Formula, Case, Theory, Remark, Result
clean α-Al2O3(0001) surface, "ordered monolayer of the phosphonic acid C11H25O3P (R-PO(OH)2 → RPO3H* + H*, R = undecyl, H* on a surface anion)", r2SCAN+rVV10 on rev-vdW-DF2 geometries, "this kind of calculation missed its lab check; at one density or more, protons moved, so the layer isn't quite the equation's product; at one density or more, includes a rearrangement of the surface", "most stable coverage by energy per molecule (among 2.56, 3.41 and 5.11) 2.56 molecules/nm²"
(100) face of bare copper, "ordered monolayer of the carboxylic acid C11H5F17O2 (R-COOH → RCOO* + ½ H2, R = 1H,1H,2H,2H-perfluorodecyl)", BEEF-vdW on rev-vdW-DF2 geometries, this kind of calculation missed its lab check, "most stable coverage by energy per molecule (among 2.25, 2.63 and 3.16) 2.63 molecules/nm²"
"Si(111), with one H on each top Si atom", "ordered monolayer of the alkene C13H26 (Si-H* + R-CH=CH2 → Si-CH2CH2R*, R = undecyl)", rev-vdW-DF2, this kind of calculation missed its lab check, "most stable coverage by energy per molecule (among 3.13, 3.91 and 5.21) 3.91 molecules/nm²"
(110) face of bare tantalum, "ordered monolayer of the phosphonic acid C12H27O3P (R-PO(OH)2 → RPO3* + H2, R = dodecyl)", BEEF-vdW on rev-vdW-DF2 geometries, this kind of calculation missed its lab check, "most stable coverage by energy per molecule (among 3.72, 4.35 and 5.21) 3.72 molecules/nm²"
"HfO2(-111) (monoclinic, clean surface)", "ordered monolayer of the sulfonic acid C10H5F17O3S (R-SO3H → RSO3* + H*, R = 1H,1H,2H,2H-perfluorodecyl, H* on a surface anion)", r2SCAN+rVV10 on rev-vdW-DF2 geometries, this kind of calculation missed its lab check, grafting density that minimizes the energy per molecule (candidates 2.29 and 3.44) 2.29 molecules/nm²
clean TiN(100) surface, "ordered monolayer of the carboxylic acid C3H6O2 (R-COOH → RCOO* + ½ H2, R = ethyl)", optB88-vdW on rev-vdW-DF2 geometries, this kind of calculation missed its lab check, "most stable coverage by energy per molecule (among 3.2, 3.74 and 4.48) 4.48 molecules/nm²"
bare Mo(110), "ordered monolayer of the phosphonic acid C6H6F9O3P (R-PO(OH)2 → RPO3H* + ½ H2, R = 1H,1H,2H,2H-perfluorohexyl)", r2SCAN+rVV10 on rev-vdW-DF2 geometries, this kind of calculation missed its lab check, "most stable coverage by energy per molecule (among 2.38, 2.86 and 3.58) 2.38 molecules/nm²"
(110) face of bare tungsten, "ordered monolayer of the thiol C11H24S (R-SH → RS* + ½ H2, R = undecyl)", BEEF-vdW on rev-vdW-DF2 geometries, this kind of calculation missed its lab check, "most stable coverage by energy per molecule (among 3.54, 4.04 and 4.72) 3.54 molecules/nm²"
bare rutile TiO2(110), "ordered monolayer of the thiol C18H38S (R-SH → RS* + H*, R = octadecyl, H* on a surface anion)", r2SCAN+rVV10 on rev-vdW-DF2 geometries, "this kind of calculation missed its lab check; sensitive to the slab's thickness; at one density or more, not every molecule is bonded to the surface; at one density or more, protons moved, so the layer isn't quite the equation's product", "most stable coverage by energy per molecule (among 2.61, 3.49 and 5.23) 3.49 molecules/nm²"
"WO3(001) (monoclinic, clean surface)", "ordered monolayer of the thiol C11H24OS (R-SH → RS* + H*, R = 11-hydroxyundecyl, H* on a surface anion)", BEEF-vdW on rev-vdW-DF2 geometries, "this kind of calculation missed its lab check; at one density or more, protons moved, so the layer isn't quite the equation's product", grafting density that minimizes the energy per molecule (candidates 1.84 and 3.69) 3.69 molecules/nm²
bare Ag(111), "ordered monolayer of the carboxylic acid C13H26O2 (R-COOH → RCOO* + ½ H2, R = dodecyl)", r2SCAN+rVV10 on rev-vdW-DF2 geometries, this kind of calculation missed its lab check, "most stable coverage by energy per molecule (among 3.97, 4.63 and 5.56) 5.56 molecules/nm²"
β-Si3N4(0001) surface bearing 6.0 OH and 6.0 NH per square nanometer, "ordered monolayer of the silanetriol C12H12O3Si (O-H* + R-Si(OH)3 → O-Si(OH)2R* + H2O, R = biphenyl-4-yl)", optB88-vdW on rev-vdW-DF2 geometries, this kind of calculation missed its lab check; the silanes aren't cross-linked, grafting density that minimizes the energy per molecule (candidates 2 and 4) 2.00 molecules/nm²
clean Cu2O(111) surface, "ordered monolayer of the carboxylic acid C9H18O2 (R-COOH → RCOO* + H*, R = octyl, H* on a surface anion)", r2SCAN+rVV10 on rev-vdW-DF2 geometries, "this kind of calculation missed its lab check; a non-stoichiometric surface may be more stable; at one density or more, not every molecule is bonded to the surface; at one density or more, protons moved, so the layer isn't quite the equation's product; at one density or more, includes a rearrangement of the surface", grafting density that minimizes the energy per molecule (candidates 3.23 and 4.84) 3.23 molecules/nm²
(111) face of bare iridium, "ordered monolayer of the thiol C18H38S (R-SH → RS* + ½ H2, R = octadecyl)", BEEF-vdW on rev-vdW-DF2 geometries, this kind of calculation missed its lab check, "most stable coverage by energy per molecule (among 3.93, 4.49 and 5.24) 3.93 molecules/nm²"
bare monoclinic ZrO2(-111), "ordered monolayer of the carboxylic acid C3H6O2 (R-COOH → RCOO* + H*, R = ethyl, H* on a surface anion)", r2SCAN+rVV10 on rev-vdW-DF2 geometries, this kind of calculation missed its lab check, grafting density that minimizes the energy per molecule (candidates 2.25 and 4.51) 2.25 molecules/nm²
(111) face of bare rhodium, "ordered monolayer of the thiol C18H38S (R-SH → RS* + ½ H2, R = octadecyl)", rev-vdW-DF2, this kind of calculation missed its lab check, "most stable coverage by energy per molecule (among 4.02, 4.6 and 5.36) 4.02 molecules/nm²"